C4 Hf1 Nb1 Ta2 (I4/mmm, tetragonal) was studied in GGA-PBE, where its electronic DOS in a window of about ±0.2 eV centered on the Fermi energy equals 0.286 states/eV per atom.